{"formula": "freestanding (001)-oriented HfO2 thin film 6 cation layers thick, cut from the ferroelectric orthorhombic Pca2_1 phase", "case": "polar axis: c, cell: 1×2 (52 Å²), adsorbates per cell: 2 OH⁻ on the positive face and 2 H⁺ on the negative, doping per cell: 1 Ti_Hf, dopant position: outermost cation layer of the negative face", "xc": "PBEsol on r2SCAN+rVV10 geometries", "remark": "the same calculation in r2SCAN+rVV10 missed its lab check", "dopant segregation energy from the center of the film (negative when segregation is favored) [eV per Ti]": -0.598}
{"formula": "substrate-free ZrO2 film 6 cation layers thick, cut parallel to the (101) plane of the tetragonal P42/nmc crystal", "case": "indexed on a 3.6 × 3.6 × 5.2 Å cell, bare, doped with 1 Ti for Zr per 45 Å² cell, dopants in the second cation layer", "xc": "r2SCAN+rVV10", "remark": "this method missed its lab check", "dopant segregation energy from the center of the film (negative when segregation is favored) [eV per Ti]": -0.106}
{"formula": "freestanding (100)-oriented Hf0.5Zr0.5O2 thin film 6 cation layers thick, cut from the ferroelectric orthorhombic Pca2_1 phase", "case": "polar axis c, Hf and Zr in alternate planes, 1×2 cell, bare, doped with 1 Ti for Hf per 51 Å² cell, dopants in the second cation layer at the face with the lower vacuum level before doping", "xc": "one-shot HSE06 on r2SCAN+rVV10 orbitals and geometries", "remark": "the same calculation in r2SCAN+rVV10 missed its lab check; the doped film is only metastable with the dopants in the middle", "dopant segregation energy from the center of the film (negative when segregation is favored) [eV per Ti]": 0.009}